Simulation summary

SevenNet-0 (machine-learned potential) run on AgInSe2 (silver indium selenide) (No. 84) finished: polycrystalline shear modulus in the Voigt-Reuss-Hill approximation = 2.00 GPa, E_VRH = 5.26 GPa, C11 = 8.86 GPa, C12 = -0.79 GPa, C13 = 2.24 GPa, C33 = 25.46 GPa
PBEsol run on TaGa2SbO8 (No. 65), at 6 gigapascals finished: polycrystalline shear modulus in the Voigt-Reuss-Hill approximation = 102.0 GPa, E_VRH = 267.8 GPa, VRH Poisson's ratio = 0.312, longitudinal wave velocity of the polycrystalline aggregate = 7.090 km s⁻¹, transverse acoustic velocity vT in polycrystalline form = 3.704 km s⁻¹